Calculations on C$_5$H$_4$N$_2$S$_2$ in #11 with rVV10 yield a mean atomic volume of 12 Å^3/atom.
In the lab, Cu2CdSnSe4 (I-42m) shows a band gap of 0.96 eV (tetragonal). With PBEsol0, we obtain for stannite copper cadmium tin selenide in #121 a theoretical minimum direct band gap of 1.134 eV.
With HSEsol, we obtain for Ni$_3$Pd$_2$CuSn$_2$ in #6 (with the lattice vectors of Ni$_3$Au$_2$CuSn$_2$) a mean density of states in a window of roughly ±0.2 eV centred on E$_F$ of 0.424 states/eV per atom.
Calculations on Bi$_3$SbSe$_2$Te$_4$ in #6 (+1% biaxial strain parallel to (010)) with PBEsol+D3(BJ) yield a theoretical band gap E$_g$ of 0.2 eV.